According to r²SCAN+rVV10, a surface Ni atom (bonded to 4 Si, and to C of the adsorbate; 0.3 Å above the adsorbate-free surface's top heavy atom) beside reacted Ni(CO)4 (split into C3NiO3 (on Ni and Si) and CO (on Ni)) on pristine (010) facet of Pnma NiSi (smallest lattice constant b) (adsorbate coverage of 0.89 per nm²) (remark: the thin slab distorts; the surface is metastable, as it has a lower form; other products may be lower) has a length of the shortest nickel–silicon bond of 2.26 Å, a distance from Ni to its farthest bonded Si neighbor of 2.39 Å and a d(Ni–C_ads) of 1.79 Å.